Computed values

Within r²SCAN, a sheet of MnSeF (P3m1) (1 layer) is found to have a magnetic moment of 1.33 μB per atom.
Within optB86b-vdW+U+SOC, a sheet of U4O8BrCl3 is found to have a magnetic moment of 0.19 μB per atom.
Within GGA-PBEsol, the (110) surface of Rh-Ni-Al compound Rh5NiAl4 (P4/mmm, No. 123) (thickness t = 4.2 Å) is found to have a magnetic moment of 0.07 μB per atom.
Mn2CuAs2O8 (P-1, No. 2) was studied in GGA-PBEsol, where its magnetic moment equals 0.69 μB per atom.
PuNiC2 (plutonium nickel carbide) (Amm2, No. 38) was studied in TM, where its magnetic moment equals 1.34 μB per atom.
Within r²SCAN, Cr2CoGe (chromium cobalt germanide) (F-43m, No. 216) (remark: doubtful) is found to have a magnetic moment of 0.25 μB per atom.
Within r²SCAN, the (110) surface of Ag2Cr2SnS6 (silver chromium tin sulfide) (C2/m, No. 12) (thickness t = 10.3 Å) is found to have a magnetic moment of 0.55 μB per atom.
Within BEEF-vdW, the (100) surface of BaCoAuP (P4/nmm) (3.8 Å film) is found to have a magnetic moment of 0.00 μB per atom.
A (010)-oriented slab of Fe2Zr3Si4 (iron zirconium silicide) (film thickness ~8 Å, plane indexed on the ordered lattice, Co replacing the outermost Fe atoms) was studied in HSE, where its magnetic moment equals 0.39 μB per atom.
Within GGA-PBEsol, MoInO4 (molybdenum indium oxide) (I41md, No. 109) is found to have a magnetic moment of 0.15 μB per atom.
Within MS0, the (0001) surface of Mn3C2 (manganese carbide) (R-3c, No. 167) (thickness t = 8.8 Å) is found to have a magnetic moment of 1.49 μB per atom.
Within r2SCAN+SOC, ZnCuSn2O6 (R3) is found to have a magnetic moment of 0.10 μB per atom.